DFT results

* 2H delafossite CuAlO2, (11-20) surface, film 4.3 angstroms in thickness: rigid-ion Morse (force field) surface energy 1.57 J/m2
* AuCuSn2 (Imm2), (010) surface, 15.7 Å film: DFT-PBE (remark: doubtful: it includes the strain energy of another functional's geometry) surface energy 0.87 J/m2